First-principles data

- CsCl-type cesium iodide, (110) surface, film thickness 15.9 Å: DFT-LDA (remark: doubtful: it includes the strain energy of another functional's geometry) surface energy γ 0.19 J/m²
- NbV (Cmmm), (010) surface, 4.6 Å film: SevenNet-l3i5 (machine-learned potential) surface energy γ 1.70 J/m²
- AlB2N3 (Cm), (010) surface, 7.9 Å film: PET-MAD-S 1.6 (machine-learned potential) surface energy γ 1.52 J/m²
- MgSb2 (P21/m), (001) surface, 8.4 Å film: GGA-PBEsol surface energy γ 0.46 J/m²
- zinc-blende ZnS (F-43m), (110) surface, film thickness 17.1 Å: Stillinger-Weber (force field) surface energy γ 1.19 J/m²
- Cd3MgS2Se2 (Cm), (010) surface, film thickness 6.3 Å: GGA-PBEsol surface energy γ 0.44 J/m²
- In2CS (R3m), (11-20) surface, 7.6 Å film: PET-MAD-S 1.6 (machine-learned potential) surface energy γ 0.89 J/m²
- ordered Na0.5K0.5Cl (R-3m), (11-20) surface, film thickness 8.5 Å: GGA-PBE surface energy γ 0.24 J/m²
- Ca2SbBr (P-6m2), (11-20) surface, film thickness 5.3 Å: SCAN (remark: doubtful: it includes the strain energy of another functional's geometry) surface energy γ 0.33 J/m²
- InAlAsBi (R3m), (11-20) surface, film thickness 6.7 Å: PET-OMAD-S (machine-learned potential) surface energy γ 0.47 J/m²
- α-quartz silica (P3221), (0001) surface, film thickness 9.2 Å: GGA-PBE surface energy γ 2.20 J/m² [experimental value: SiO2 (quartz, P3121): mean surface energy = 0.78 J/m² (powder)]
- ordered CdS0.5Se0.5 (P3m1), (11-20) surface, film thickness 8.6 Å: GGA-PBE surface energy γ 0.26 J/m²
- ordered Sc0.8In0.2N (I4/m), (001) surface, film thickness 6.8 Å: GGA-PBEsol surface energy γ 1.25 J/m²
- AlGaIn2Sb4 (Cm), (010) surface, film thickness 11.4 Å: PET-OMAD-S+D3(BJ) (machine-learned potential) surface energy γ 0.72 J/m²
- scandium aluminate (R-3), (11-20) surface, film thickness 7.5 Å: rigid-ion Morse (force field) surface energy γ 2.05 J/m²
- AlGaInN3 (P3m1), (11-20) surface, film thickness 9.9 Å: GGA-PBE surface energy γ 1.36 J/m²